Computed values

K2AgNp2Se6 (#2) was studied in r²SCAN+rVV10, where its nearest neighbours (Ag–Se) equals 2.74 Å, its nearest neighbours (Np–Se) equals 2.78 Å and its nearest neighbours (K–Se) equals 3.23 Å. C26H30N2NiO4P2S4 (P-1) was studied in r²SCAN+rVV10, where its nearest neighbours (H–C) equals 1.08 Å, its nearest neighbours (N–C) equals 1.34 Å, its nearest neighbours (C–O) equals 1.35 Å, its nearest neighbours (C–C) equals 1.38 Å, its nearest neighbours (P–O) equals 1.61 Å and its nearest neighbours (P–S) equals 1.99 Å. Mg5Pt3 (#140) was studied in DFT (r2SCAN), where its nearest neighbours (Mg–Mg) equals 2.66 Å, its nearest neighbours (Pt–Pt) equals 2.66 Å and its nearest neighbours (Mg–Pt) equals 2.69 Å. Within r²SCAN+U, Cr2(PO4)(P2O7) (C2/c) is found to have a nearest neighbours (P–O) of 1.50 Å and a nearest neighbours (Cr–O) of 1.85 Å. RuRhAl2 (P4/mmm) was studied in DFT (r2SCAN), where its nearest neighbours (Ru–Al) equals 2.56 Å and its nearest neighbours (Rh–Al) equals 2.60 Å. Within r²SCAN+U+rVV10, PbMn5Br12 (#12) is found to have a nearest neighbours (Mn–Br) of 2.70 Å and a nearest neighbours (Pb–Br) of 2.99 Å. C6H14Cl2FeNO5 (#2) was studied in r²SCAN+rVV10, where its nearest neighbours (H–O) equals 0.97 Å, its nearest neighbours (N–H) equals 1.05 Å, its nearest neighbours (H–C) equals 1.09 Å, its nearest neighbours (C–O) equals 1.25 Å, its nearest neighbours (Fe–O) equals 2.04 Å and its nearest neighbours (Fe–Cl) equals 2.24 Å. Sc3Ir2Ga3 (#189) was studied in DFT (r2SCAN), where its nearest neighbours (Sc–Ir) equals 2.70 Å and its nearest neighbours (Ir–Ga) equals 2.74 Å. Within r²SCAN+U, SrNp(PO4)2 (#64) is found to have a nearest neighbours (P–O) of 1.52 Å, a nearest neighbours (Np–O) of 2.21 Å and a nearest neighbours (Sr–O) of 2.61 Å. Within r²SCAN+U, RbCo(SO4)2 (#2) is found to have a nearest neighbours (S–O) of 1.45 Å, a nearest neighbours (Co–O) of 1.93 Å and a nearest neighbours (Rb–O) of 2.96 Å. Within DFT (r2SCAN), Sc3PdPt2 (P-3m1) is found to have a nearest neighbours (Sc–Pt) of 2.81 Å and a nearest neighbours (Sc–Pd) of 2.85 Å. Within DFT (r2SCAN), La2Pt3Ge (Pmm2) is found to have a nearest neighbours (Pt–Ge) of 2.45 Å, a nearest neighbours (Pt–Pt) of 2.69 Å and a nearest neighbours (La–Pt) of 3.11 Å. Within DFT (r2SCAN), Nb2Ni3Ir3 (#47) is found to have a nearest neighbours (Ni–Ir) of 2.62 Å and a nearest neighbours (Nb–Ni) of 2.64 Å. C11H8Br3HgN3O (#12) was studied in r²SCAN+rVV10, where its nearest neighbours (Hg–Br) equals 2.47 Å and its nearest neighbours (Hg–N) equals 2.47 Å. Within r²SCAN+U, Mg2NiTa2O8 (C2/c) is found to have a nearest neighbours (Ta–O) of 1.83 Å, a nearest neighbours (Mg–O) of 1.97 Å and a nearest neighbours (Ni–O) of 2.05 Å. Ag2SnSiS4 (#31) was studied in DFT (r2SCAN), where its nearest neighbours (Si–S) equals 2.11 Å, its nearest neighbours (Ag–S) equals 2.55 Å and its nearest neighbours (Sn–S) equals 2.62 Å. Within DFT (r2SCAN), Sr3AgAu3 (#12) is found to have a nearest neighbours (Ag–Au) of 2.75 Å, a nearest neighbours (Au–Au) of 2.83 Å, a nearest neighbours (Sr–Ag) of 3.22 Å and a nearest neighbours (Sr–Au) of 3.24 Å. Within DFT (r2SCAN), RbK3Mo2O8 (#164) is found to have a nearest neighbours (Mo–O) of 1.76 Å, a nearest neighbours (K–O) of 2.48 Å and a nearest neighbours (Rb–O) of 2.73 Å. Within r²SCAN+rVV10, KSeH (#160) is found to have a nearest neighbours (H–Se) of 1.47 Å and a nearest neighbours (K–Se) of 3.37 Å. Within r²SCAN+rVV10, Na2SrThTe4 (#10) is found to have a nearest neighbours (Th–Te) of 3.11 Å, a nearest neighbours (Na–Te) of 3.17 Å and a nearest neighbours (Sr–Te) of 3.28 Å. Rb3NaV2Br9 (#12) was studied in r²SCAN+U+rVV10, where its nearest neighbours (V–Br) equals 2.52 Å, its nearest neighbours (Na–Br) equals 2.79 Å and its nearest neighbours (Rb–Br) equals 3.71 Å. La2ScMg (#123) was studied in DFT (r2SCAN), where its nearest neighbours (La–Mg) equals 3.43 Å and its nearest neighbours (La–Sc) equals 3.43 Å. Within DFT (r2SCAN), RbLi3(NO3)4 (#155) is found to have a nearest neighbours (N–O) of 1.24 Å, a nearest neighbours (Li–O) of 2.03 Å and a nearest neighbours (Rb–O) of 2.71 Å. RbAuC2 (#123) was studied in DFT (r2SCAN), where its nearest neighbours (C–C) equals 1.24 Å, its nearest neighbours (Au–C) equals 1.98 Å and its nearest neighbours (Rb–C) equals 3.24 Å.